Compound	Case	Method	Remark	²⁷Al isotropic hyperfine coupling constant [MHz]	²⁷Al anisotropic hyperfine constant b (A∥ = a + 2b) [MHz]
AlN (aluminum nitride)	W_Al defect, charge 0, spin 3/2, about Cs symmetry, nucleus: Al with 4 N at 1.87 to 1.90 Å, 3.18 Å from the atom with the most spin, mean of 2 alike	DD-PBE0 on HSE06 geometries	the ground state is unsure; the isotropic part lacks core polarization	12.4	0.91